First-principles data

crystal & symmetry & method & result \\
\hline
Zr₆PbBi & C2 & r2SCAN meta-GGA & cell volume per atom 24.1 A^3/atom \\
Cs2LiScBr6 & P-3m1 & HSE06 hybrid DFT & computed minimum direct energy gap 4.45 eV \\